PET-MAD predicts that the (010) surface plane of HgZn34PtTe36 in Cm has a MLIP molecular adsorption energy of H2 (MLIP-relaxed structures) of -0.06 eV.
DFT (r2SCAN) gives the (01-11) surface of Zr2N2Te in P-3m1 a surface energy σ of 0.76 J/m^2.